formula & method & result \\
\hline
Fm-3m PbSe(100) on Fm-3m HfO2(111) & r2SCAN+rVV10 with HSE06 band edges & VBM of PbSe relative to HfO₂ 2.78 eV; CBM of PbSe relative to HfO₂ -2.34 eV \\
R-3c InF3(10-14) on R-3c InBO3(10-14) & r2SCAN+rVV10 with HSE06 band edges & VBM of InF₃ relative to InBO₃ -1.84 eV; CBM of InF₃ relative to InBO₃ -0.159 eV \\
Bi₄Si₃O₁₂(110)/In₂O₃(110) heterostructure & r2SCAN+rVV10 with HSE06 band edges & VBM of Bi₄Si₃O₁₂ relative to In₂O₃ 0.777 eV; CBM of Bi₄Si₃O₁₂ relative to In₂O₃ 3.01 eV \\
K₂O(110)/HfSiO₄(101) heterostructure & r2SCAN+rVV10 with HSE06 band edges & VBM of K₂O relative to HfSiO₄ 1.79 eV; CBM of K₂O relative to HfSiO₄ -2.28 eV \\